First-principles data

Calculations on tetragonal Ti2CoPt2CuAl2 (P-4m2) with GGA-PBEsol (remark: not the ground state) yield a unit cell dimension a of 4.283 angstrom, a unit-cell edge length c of 6.077 angstrom, a theoretical density of 9.866 g/cm³, a mean NN distance of 2.620 angstrom, a smallest first-neighbour distance of platinum of 2.614 angstrom and a maximum distance from Pt to its first-shell neighbors of 2.637 angstrom.
With GAM, we obtain for hexagonal Zr4C2AsSe (P-6m2) a density of states within about 0.2 eV of the Fermi energy of 0.376 states/eV per atom.
Calculations on Ti4NbW3Cu4 (P-1) with HSE yield a density of states within about 0.4 eV of the Fermi energy of 0.513 states/eV per atom.
With r²SCAN, we obtain for tetragonal AgCu (P4/mmm) ([100] axis strained uniaxially by -2%) a strain energy per atom of 1.630 meV per atom and a uniaxial stress (tension positive) of -1.911 GPa.
With DFT-LDA, we obtain for NbWGe2Si2 (C2/m) a V/N of 14.4 Å³/atom.
Calculations on monoclinic Pt2S2SeTe (P21/m) with GGA-PBEsol yield a V/N of 20.2 Å³/atom.
With HSE, we obtain for hexagonal titanium diboride a calculated energy gap of 0.00 eV. As measured, TiB2 (P6/mmm) has a band gap of 0 eV (a metal, no gap).
Calculations on orthorhombic MgTiPd4 (Cmmm) with HSE12 yield a V/N of 15.3 Å³/atom.